AlMe2(OiPr) adsorbed on dried amorphous SiO2, with strained, exposed Si and 1.4 free OH per nm², coverage 0.69 per nm², reacted: its Al on 1 O, its O on 1 Si, inserted into a surface bond, and in the surface 1 Si-O bond opened; HSE06-D3//r²SCAN+rVV10 (remark: the same calculation in r2SCAN+rVV10 missed its lab check; one small patch, and a learned potential made the glass; counts from the monomer, though the vapour can be largely dimers; the surface is metastable, as it has a lower form; other products may be lower); reactive adsorption energy relative to the gas-phase molecule (negative = exothermic) -3.64 eV
benzaldehyde adsorbed on Si(100)-(2×1), with one OH and one H on each dimer, and every OH on the same side of the row, coverage 0.85 per nm², reacted: its O on 1 Si, 1 of its C on 1 Si, inserted into a surface bond, and in the surface 1 Si-Si bond opened; RPBE-D3//r²SCAN+rVV10 (remark: not checked against measurements; other products may be lower); reactive adsorption energy relative to the gas-phase molecule (negative = exothermic) -1.28 eV